Simulation summary

Formula; Space group; System; Functional; Remark; Mean spacing of the layers [Å]
Ga4TeSe3; Cm, #8; -; r2SCAN+D3(BJ); -; 8.175
AlSe; C2/m, #12; atomically thin sheet, 2 layers; r2SCAN+D3(BJ); doubtful; 5.668
Sn2Ge2SeTe3; Pm, #6; -; rev-vdW-DF2; -; 11.92
MoWO4; Cm, #8; -; PBE+D3(BJ); -; 4.982
CdZnCl2Br2; Cm; -; r2SCAN+D3(BJ); -; 6.052
TiHfS2Se2; Pm, #6; -; PBE+D3(BJ); -; 5.843
Ta2SSe3; Pm, #6; -; PBE+D3(BJ); -; 6.205
MoWAs2I2; Pm, #6; -; PBE+D3(BJ); -; 12.86